DFT results

Al3Hf (I4/mmm), free-standing [100] NW (diameter 0.47 nm), Al3Ti-type (D022), 4 atoms per axial period, composition Al3Hf; PBEsol on rescaled r2SCAN geometries (remark: this method missed its lab check on elements' work functions); work function Φ: 3.92 eV
adlayer of tmeda on Al-terminated NiAl(100), 1.0 nm² cell, tmeda: tetramethylethylenediamine; rev-vdW-DF2; Φ(θ = 1.0 nm⁻²): 2.47 eV; Δq_Bader per adsorbate (mean, negative for electron gain) at 1.0 nm⁻²: -0.39 e; Φ(θ = 2.0 nm⁻²): 1.99 eV; Δq_Bader per adsorbate (mean, negative for electron gain) at 2.0 nm⁻²: -0.32 e; Φ(θ = 3.0 nm⁻²): 1.77 eV; Δq_Bader per adsorbate (mean, negative for electron gain) at 3.0 nm⁻²: -0.23 e
HfN (Fm-3m), self-supporting film (orientation (100), thickness 0.23 nm), 1 monolayer; PBEsol on rescaled r2SCAN geometries (remark: this method missed its lab check on elements' work functions); work function Φ: 4.03 eV
Mo3Si (Pm-3n), free-standing 0.18 nm thick (100) film, 1 atomic layer, both faces Mo/Si-terminated; PBEsol on rescaled r2SCAN geometries (remark: this method missed its lab check on elements' work functions; partly reconstructed from the ideal cut); work function Φ: 4.15 eV